First-principles data

interstitial H near the interface of nitrided SiO2 on the polar faces of 4H-SiC, 4.9 Å into the 4H-SiC from interface 1, the Si face, (0001), of 4H-SiC against nitrided SiO2, bonded to 1 C + 1 Si at charge +1, bonded to 4 Si at charge -1 by HISS (remark: one site in one model; a metastable level in HSE06; the same calculation in HSE06 missed its lab check) -> defect level (+1/0) above EV of 4H-SiC 2.76 eV